Calculated properties

Crystal & Space group & Case & Theory & Remark & Result \\
\hline
rutile-type TiO$_{2}$ with 2 substitutional Al on the Ti sublattice and 1 vacancy on the O sublattice per 8-formula-unit cell & - & (100) epilayer commensurately strained on RuO$_{2}$, most stable atomic arrangement identified, sp. gr. P1 & r2SCAN+rVV10 & not checked against measurements; functionals give different space groups & calculated bandgap 2.6 eV \\
gaseous germanium dichloride (GeCl2) & - & Ge atom (bonded to 2 Cl), free molecule & r2SCAN+rVV10 & - & interatomic distance between bonded Ge and Cl atoms 2.18 Å \\
gas-phase reaction Sn(Me-amd)2 + H2O → Sn(OH)(Me-amd) + HMe-amd & - & Me-amd: N,N'-dimethylacetamidinato & transition-state theory on ωB97M-V//PBE0-D3(BJ) & not checked against measurements; the saddle lies below the separated products; the reactants first form a complex; the barrier from the reactants' complex may be much higher & log10(k′/s⁻¹), with k′ the pseudo-first-order rate constant at 100 Pa co-reactant and 200 °C 3.3; log10(k′/s⁻¹), with k′ the pseudo-first-order rate constant at 100 Pa co-reactant and 300 °C 3.0; log10(k′/s⁻¹), with k′ the pseudo-first-order rate constant at 100 Pa co-reactant and 400 °C 2.8 \\
monolayer WSe$_{2}$ with an adsorbed Re_6 cluster & - & unreacted with the surface & DFT-PBEsol & the same calculation in r2SCAN+rVV10 missed its lab check & energy of the heaped or upright form less the flat-lying form -3.41 eV \\
aqueous-phase scission of the silicon–germanium bond in SiH$_{2}$(GeH$_{3}$)-GeH$_{3}$ (a molecular model for SiGe) by HCl & - & 1 M pre-complexed etchant, +3 explicit H2O, direct reaction, no adduct formed & ωB97M-V/SMD//B3LYP-D4 & this method missed its lab check; in ωB97M-V/SMD it lies below a neighboring minimum, so is no barrier from that side & TS2 free energy referenced to the free reactants (H-transfer step, T = 25 °C) 105.7 kJ/mol \\
cubic Ag & Fm-3m & unsupported nanowire of diameter 1.55 nm with its axis along [100], made, 45 atoms per unit cell & PBEsol on rescaled r2SCAN geometries & not checked against measurements & energy per atom relative to the bulk crystal at 0 K 0.329 eV per atom; excess energy per unit nominal surface area at 0 K 1.21 J/m² \\
trigonal W$_{2}$C & P-31m & Si$_{W}$, chemical potentials bounded by the elemental phases or spontaneous vacancy formation, competing compounds not considered & PBEsol on r2SCAN geometries & not checked against measurements & dissolution energy of Si from bulk Si (W-rich) 1.74 eV; dissolution energy of Si from bulk Si (C-rich) 1.64 eV \\
zinc-blende InP & - & Au$_{In}$, charge state 0, 2 unpaired spins & DFT-r2SCAN & sensitive to a small gap between the defect's levels & on-site force constant of Au along the softest direction 4.2 eV/Å²; on-site force constant of Au along the intermediate principal axis 4.2 eV/Å²; on-site IFC of Au (stiffest axis) 6.3 eV/Å² \\